[PBEsol+SOC] MgFe2O3 (Immm): density of states within about 0.4 eV of the Fermi energy = 0.453 states/eV per atom, largest local spin magnetic moment μ_spin = 3.568 μB, magnitude of the largest atomic orbital magnetic moment = 0.069 μB
[hybrid DFT (HSE06)] BaMnWO6 (P312), +1% uniaxial strain along [11-20]: magnetization M = 0.3 μB per atom